When thermal ALD of MoSi2 on Mo/Si-terminated tetragonal MoSi2(110) from MoCl4, then Si3H8 (doses: 10 Pa for 2 s then 100 Pa for 10 s, with 5 s purges) is calculated with a mean-field microkinetic model on rev-vdW-DF2 (worse than guessing on published processes) (remark: this model missed its lab check; the precursor may go on decomposing, so the real window may end far lower; a dose's limit may be the assumed depth at some temperatures), the T_min of the ALD window (scan range 50–400 °C) is 175 °C and the upper edge of the ALD window within the scanned range of 50 to 400 °C is 400 °C. We ran a mean-field microkinetic model on r²SCAN+rVV10//rev-vdW-DF2 (worse than guessing on published processes) on Rh growth on Rh(211) by thermal ALD with sequential exposures to Rh(hexafluoroacetylacetonate)(CO)2 and H2O (doses: 10 Pa for 2 s then 100 Pa for 10 s, with 5 s purges, hfac: hexafluoroacetylacetonate) (remark: this model missed its lab check; every site acts as a step edge in the model; the precursor already loosens a ligand as it lands; the model has no sink for the precursor's carbon, so any that stays limits growth; the slab's lower magnetic state isn't used; the window has gaps) and found that its T_min of the ALD window (scan range 50–400 °C) is 75 °C.